- diamond cubic silicon in Fd-3m, #227, complex formed by a substitutional aluminum impurity and the nickel interstitial (Al_Si–Ni_i), charge -1, atom: Ni with 5 Si at 2.28 to 2.37 Å and 1 Al at 2.39 Å, part of the defect: PBEsol ΔSCF on r2SCAN geometries (remark: such values missed their lab check, which had only other elements; one k-point can split like atoms by about 0.3 eV) Ni 2p core-level shift with respect to the nickel interstitial in the 0 charge state -0.47 eV